Computed values

Formula; Space group; Case; Functional; Remark; Result
Ir3Y5; Cc, #9; neutral Ir-site vacancy (V_Ir) (10-fold site), 32-atom cell; PBEsol; -; density of states within about 0.4 eV of the Fermi level 0.820 states/eV per atom
SnZr6Mg; P-6m2, #187; Sc incorporated on the Zr sublattice (Sc_Zr) (site 1 of 2), 1 in 18; HSE06; -; substitution energy 0.11 eV
Sn4Zn4Ca2SrBa; C2/m, #12; -; r2SCAN; doubtful: it relaxed to a cell whose proportions differ from the given one's by over 8%; volume 27.3 Å³ per atom
Sr2GeS4; P21/m, #11; Ca incorporated on the Sr sublattice (Ca_Sr) (site 2 of 2), 1 in 8; PBEsol; -; "lattice constant a 6.639 Å; lattice constant b 6.611 Å; lattice constant c 8.094 Å; mean distance from the doped site to its 6 nearest neighbours 2.946 Å; change in volume per atom -0.951 %"
BiAgSF2; Cmcm, #63; -; HSE06; -; volume 20.3 Å³ per atom
Pt2NiCo8; Cm, #8; -; PBEsol; -; "density of states within about 0.4 eV of the Fermi level 1.113 states/eV per atom; spin polarisation near the Fermi level -57.90 %; largest spin moment on one atom 1.750 μB; energy of mixing from Co8Ni3 and Co8Pt3 in the C2/m structure 2.706 meV/atom"
fcc NpH2; -; Ta incorporated on the Np sublattice (Ta_Np), 1 in 16; PBEsol; not the ground state; "density of states within about 0.4 eV of the Fermi level 1.410 states/eV per atom; spin polarisation near the Fermi level 76.76 %; net spin moment of the cell 57.52 μB; largest spin moment on one atom 2.901 μB"
Au2IrSc; P4/mmm, #123; Hf incorporated on the Sc sublattice (Hf_Sc), 1 in 8; r2SCAN; -; substitution energy 0.47 eV
In2CuNiPd; P3m1, #156; neutral In-on-Pd antisite (In_Pd), 30-atom cell; r2SCAN; -; density of states within about 0.4 eV of the Fermi level 0.453 states/eV per atom
ScS; P63/mmc; (11-20) surface, 7.2 Å film; LDA; -; density of states within about 0.4 eV of the Fermi level 0.724 states/eV per atom
AuRh3Y4; P4/mmm, #123; neutral Y-on-Rh antisite (Y_Rh) (site 2 of 2), 32-atom cell, from the pure elements; PET-MAD-S 1.6 (machine-learned potential); -; formation energy 3.41 eV
LaPdHg; P-62m; (10-10) surface, 13.4 Å film; SCAN+rVV10; -; work function 3.17 eV